Calculated properties

With r²SCAN, we obtain for Zr2TlN (P63/mmc) a formation energy of -1.12 eV/atom.
With r²SCAN, we obtain for Na2Au (I4/mcm) a formation energy of -0.28 eV/atom.